DFT results

formula  symmetry  case  method  remark  result
bismuth antimonate  I4₁/a, #88  -  DFT-HSE06  -  calculated band gap 3.8 eV
BaIn₂Te₄  P4/nbm, #125  -  DFT-PBEsol  doubtful  static dielectric constant 13
Ca₂SeTe  P6̄m2, #187  -  DFT-r2SCAN  -  formation energy -1.9 eV/atom
Ba4SrO5  I4/m  +2.25% shear strain between [110] and [001]  r²SCAN+D4  -  lowest optical phonon at the zone centre (negative if imaginary) 75.60 cm⁻¹; mean electronic relative permittivity 3.838; long-wavelength refractive index (mean over directions) 1.959
FeSi-type RuGe  -  +1% axial strain in the [110] direction  DFT-r2SCAN  -  energy relative to the unstrained cell 1.067 meV/atom; uniaxial stress, positive in tension 2.377 GPa
Sc₂S₂Te  P3̄m1, #164  -  DFT (LDA)  -  formation energy -1.7 eV/atom
Ta₃Nb₂  I4/mmm, #139  -  DFT-PBEsol  -  density of states within about 0.2 eV of the Fermi level 1.457 states/eV per atom; shear modulus (Hill average) 57.12 GPa; Young's modulus (Hill average) 156.3 GPa; elastic constant C11 282.8 GPa; elastic constant C12 158.0 GPa; elastic constant C13 152.5 GPa
MgHgZnS₃  Pmm2, #25  -  DFT-PBEsol  without LO-TO splitting  highest zone-center phonon 380 cm-1
Ag₂WTe₄  I4̄2m, #121  -  rVV10  -  hole mass (harmonic mean over directions) 0.554 m_e; shear modulus (Hill average) 12.86 GPa; Young's modulus (Hill average) 32.72 GPa; elastic constant C11 51.03 GPa; elastic constant C12 12.26 GPa
CuSnBi  P6₃mc, #186  external pressure of 1 GPa  LAK  -  density of states within about 0.2 eV of the Fermi level 0.373 states/eV per atom
Zr₂RuZn  P4/mmm, #123  -  DFT-PBEsol  doubtful  mean Fermi velocity 3.413 10⁵ m/s
In₂GaAs₃  Imm2, #44  -  PET-OMAD-S (machine-learned potential)  -  mean lattice thermal conductivity at 300 K 12.93 W/(m K); mean lattice thermal conductivity at 300 K with a single isotope of each element 12.96 W/(m K)